Computed values

HSE06 on r2SCAN geometries run on reduced-density amorphous InGaZnO₄ (ρ = 5.24 g cm⁻³), O atom (bonded to 2 In and 1 Ga; 3.35 Å from the defect) at an O vacancy (charge 0; the missing O was bonded to 1 In, 1 Ga and 1 Zn; nearest metals Ga at 1.5 Å, Zn at 1.7 Å, In at 2.3 Å, Zn at 3.0 Å and Zn at 3.2 Å) (remark: such values missed their lab check; a learned potential made the glass; the structure isn't a minimum in HSE06) finished: ¹⁷O quadrupole coupling constant (C_Q) = 3.41 MHz